Crystal	System	Functional	Remark	Result
clean Si(001)-2×1	band of the antisymmetric Si-Cl stretch of Cl bonded to Si (2 modes per cell) at the reacting site after the step SiHCl3(g) → SiCl3* + H* (at the two atoms of one dimer (bare Si and bare Si)), 2.4 nm² cell	r2SCAN+rVV10	the product may have lower forms	average bond length for the stretching mode 2.048 angstrom; axial component of the bond's Cartesian interatomic force constant 14.5 eV/Å²
OH-terminated α-cristobalite SiO2(101) with 4.9 single Si-OH groups per nm²	band of the O-H stretch of weakly hydrogen-bonded OH bonded to Si (4 modes per cell), supercell cross-section 1.6 nm²	HSE06-D3(BJ)	-	average bond length for the stretching mode 0.964 angstrom